Simulation summary

When an In atom (with a share of the trapped electrons; neighbours O at 2.13, 2.15 and 2.17 Å; nearest metal Zn at 2.71 Å; 2.02 Å from the defect) at an O vacancy holding one H (charge -1; as H on metal; the missing O was bonded to 2 In, 1 Ga and 1 Zn; nearest metals Zn at 1.8 Å, Ga at 1.9 Å, In at 2.0 Å, In at 2.6 Å and In at 3.8 Å) in amorphous InGaZnO4 of low density (5.24 g/cm³) is calculated with DFT-r2SCAN (remark: a learned potential made the glass; it may ionize in a larger cell; metals trap two of the electrons, and in HSE06 such forms are almost never as stable as charge +1), the s-electron gain inside the atomic sphere vs. the same atom with no defect is 0.17.